DFT results

Task: estimate the DFT-r2SCAN result for barium antimonide (Ba₅Sb) in P4/mmm.
Answer: mean net atomic charge of Ba from Bader analysis 0.37 e and mean net atomic charge of Sb from Bader analysis -1.82 e

Task: estimate the DFT-r2SCAN result for CaRhAg intermetallic in Imma.
Answer: mean net atomic charge of Ca from Bader analysis 1.35 e, mean net atomic charge of Rh from Bader analysis -0.87 e and mean net atomic charge of Ag from Bader analysis -0.48 e

Task: estimate the r2SCAN+rVV10 result for calcium bismuth antimonide (CaBi₂Sb) in P4/mmm.
Answer: mean net atomic charge of Ca from Bader analysis 1.38 e, mean net atomic charge of Bi from Bader analysis -0.32 e and mean net atomic charge of Sb from Bader analysis -0.73 e

Task: estimate the DFT-r2SCAN result for SrAg₄In₈ intermetallic in I4/mmm.
Answer: mean net atomic charge of Sr from Bader analysis 1.36 e, mean net atomic charge of Ag from Bader analysis -0.35 e and mean net atomic charge of In from Bader analysis 0.00 e

Task: estimate the r2SCAN+rVV10 result for lanthanum manganese carbide (LaMnC) in P4/nmm.
Answer: mean net atomic charge of La from Bader analysis 0.96 e, mean net atomic charge of Mn from Bader analysis 0.70 e and mean net atomic charge of C from Bader analysis -1.65 e

Task: estimate the r2SCAN+rVV10 result for thallium indium selenide (Tl₂InSe₃) in C2/c.
Answer: mean net atomic charge of Tl from Bader analysis 0.59 e, mean net atomic charge of In from Bader analysis 1.14 e and mean net atomic charge of Se from Bader analysis -0.77 e

Task: estimate the r2SCAN+rVV10 result for SrPb5Se6 in C2/m.
Answer: mean net atomic charge of Sr from Bader analysis 1.49 e, mean net atomic charge of Pb from Bader analysis 0.95 e and mean net atomic charge of Se from Bader analysis -1.04 e

Task: estimate the r2SCAN+rVV10 result for cesium palladium neptunium selenide (CsPdNpSe₃) in Cmcm.
Answer: mean net atomic charge of Cs from Bader analysis 0.79 e, mean net atomic charge of Pd from Bader analysis -0.04 e, mean net atomic charge of Np from Bader analysis 1.81 e and mean net atomic charge of Se from Bader analysis -0.85 e

Task: estimate the r2SCAN+U result for perovskite NaVF₃.
Answer: mean net atomic charge of Na from Bader analysis 0.91 e, mean net atomic charge of V from Bader analysis 1.61 e and mean net atomic charge of F from Bader analysis -0.84 e

Q: What does r2SCAN+rVV10 give for TaSeBr in C2/m?
A: The mean net atomic charge of Ta from Bader analysis is 1.40 e, the mean net atomic charge of Se from Bader analysis is -0.80 e and the mean net atomic charge of Br from Bader analysis is -0.59 e.

Q: What does DFT-r2SCAN give for CaSn3(P2O7)2 in P21/c?
A: The mean net atomic charge of Ca from Bader analysis is 1.70 e, the mean net atomic charge of Sn from Bader analysis is 1.53 e, the mean net atomic charge of P from Bader analysis is 3.87 e and the mean net atomic charge of O from Bader analysis is -1.55 e.

Q: What does DFT-r2SCAN give for ZrPtAl₅ intermetallic in P4/mmm?
A: The mean net atomic charge of Zr from Bader analysis is 0.93 e, the mean net atomic charge of Pt from Bader analysis is -4.55 e and the mean net atomic charge of Al from Bader analysis is 0.72 e.